Simulation summary

Task: estimate the DFT (PBE) result for the Cu_{Ru} defect in MoRu (space group No. 187) (1-in-18 replacement).
Answer: unit-cell edge length a 2.761 Å, lattice parameter c 4.447 Å, average distance from the impurity site to the 12 nearest atoms 2.757 Å and ΔV/V (per-atom volumes) -0.243 %

Q: What does DFT (PBE) give for C substituting for N (site 6 of 6) in YGa4AlN6 (space group P3m1) (16.7% C)?
A: The unit-cell edge length a is 3.291 Å, the lattice parameter c is 16.36 Å, the average distance from the impurity site to the 4 nearest atoms is 2.038 Å and the ΔV/V (per-atom volumes) is 1.704 %.

Q: What does PBE+D3(BJ) give for InGaSSe (space group Cm)?
A: The unit-cell edge length a is 19.59 Å, the lattice parameter b is 3.813 Å, the lattice parameter c is 13.23 Å, the density ρ is 4.846 g cm⁻³, the mean NN distance is 2.459 Å and the lattice parameter β (conventional cell) is 124.9 °.

Q: What does r2SCAN+D3(BJ) give for the Ta_{Hf} defect (site 3 of 4) in Hf₄S₂Se₃Te₃ (space group No. 156) (1-in-12 replacement)?
A: The unit-cell edge length a is 3.766 Å, the lattice parameter c is 25.48 Å, the average distance from the impurity site to the 6 nearest atoms is 2.716 Å and the ΔV/V (per-atom volumes) is -1.177 %.

Task: estimate the DFT (r2SCAN) result for the N_{O} defect (5-fold site) in SrRuO₃ (space group No. 74) (1-in-18 replacement).
Answer: unit-cell edge length a 5.582 Å, lattice parameter b 7.724 Å, lattice parameter c 5.629 Å, average distance from the impurity site to the 2 nearest atoms 1.783 Å and ΔV/V (per-atom volumes) 0.011 %

Q: What does DFT (r2SCAN) give for Mg2Cd3Te5 (space group Cm)?
A: The unit-cell edge length a is 7.989 Å, the lattice parameter b is 4.613 Å and the lattice parameter c is 18.99 Å.

Q: What does DFT (PBEsol) give for TiNbCo₃Al₃ (space group No. 166)?
A: The unit-cell edge length a is 5.355 Å and the lattice parameter c is 12.73 Å.

Task: estimate the DFT (r2SCAN) result for MgAl₂ (space group No. 65).
Answer: unit-cell edge length a 4.146 Å, lattice parameter b 12.46 Å and lattice parameter c 4.126 Å

Task: estimate the DFT (LDA) result for In substituting for Cd (site 2 of 2) in MgCd2Zn3O6 (space group P3m1) (1 in 6).
Answer: unit-cell edge length a 3.298 Å, lattice parameter c 16.30 Å, average distance from the impurity site to the 4 nearest atoms 2.063 Å and ΔV/V (per-atom volumes) 0.289 %

Task: estimate the DFT (LDA) result for the Zr_{Al} defect (4-fold site) in theta-Al₂O₃ (1-in-12 replacement).
Answer: unit-cell edge length a 11.64 Å, lattice parameter b 2.902 Å, lattice parameter c 5.814 Å, average distance from the impurity site to the 4 nearest atoms 2.026 Å and ΔV/V (per-atom volumes) 2.871 %

Q: What does DFT (PBEsol) give for the Co_{Ni} defect in PtNiSi (space group No. 44) (+3% biaxial strain in the (110) plane, 1/8 doping)?
A: The unit-cell edge length a is 3.720 Å, the lattice parameter b is 3.990 Å, the lattice parameter c is 5.642 Å, the average distance from the impurity site to the 10 nearest atoms is 2.607 Å and the ΔV/V (per-atom volumes) is -0.184 %.

Task: estimate the DFT (r2SCAN) result for the Cl_{C} defect (site 2 of 2) in Hf₄C₃N (space group No. 166) (1-in-12 replacement).
Answer: unit-cell edge length a 3.281 Å, lattice parameter c 32.14 Å, average distance from the impurity site to the 6 nearest atoms 2.491 Å and ΔV/V (per-atom volumes) 2.090 %